We ran rev-vdW-DF2 on Al(N(CH₃)₂)3F on Al/Ru-terminated RuAl(110) and found that its shortest bond from adsorbate Al to surface Al is 3.04 Å, its shortest bond from adsorbate Al to surface Ru is 3.15 Å, its shortest bond from adsorbate N to surface Ru is 2.23 Å, its shortest bond from adsorbate N to surface Al is 2.11 Å, its longest Al-N bond length within the adsorbate is 1.94 Å and its longest C-N bond length within the adsorbate is 1.49 Å.
We ran rev-vdW-DF2 on AlCl3F adsorbed on Al-terminated D023-ZrAl3(110) (remark: some starts fell apart, so it may be short-lived) and found that its shortest bond from adsorbate Al to surface Al is 2.85 Å, its shortest bond from adsorbate Al to surface Zr is 2.89 Å, its shortest bond from adsorbate Cl to surface Al is 2.34 Å, its shortest bond from adsorbate F to surface Al is 1.86 Å, its longest Al-Cl bond length within the adsorbate is 2.46 Å and its Al-F bond length within the adsorbate is 1.91 Å.